1. TiHf5Zr3 in P-62m: OFR2 average volume per atom 21.3 Å^3/atom